Simulation summary

| compound | symmetry | functional | result |
|---|---|---|---|
| Ba3In2Al2 | C2/m | r2SCAN | average Bader charge of Ba 1.17 e; average Bader charge of In -1.18 e; average Bader charge of Al -0.56 e |
| C4H3CuI2N2 | P212121 | r2SCAN+rVV10 | average Bader charge of Cu 0.46 e; average Bader charge of C 0.51 e; average Bader charge of N -1.28 e; average Bader charge of H 0.11 e; average Bader charge of I -0.14 e |
| CsGaVF6 | No. 149 | r2SCAN+U | average Bader charge of Cs 0.95 e; average Bader charge of Ga 2.18 e; average Bader charge of V 1.62 e; average Bader charge of F -0.79 e |
| VRuPd | No. 36 | r2SCAN | average Bader charge of V 1.16 e; average Bader charge of Ru -0.74 e; average Bader charge of Pd -0.43 e |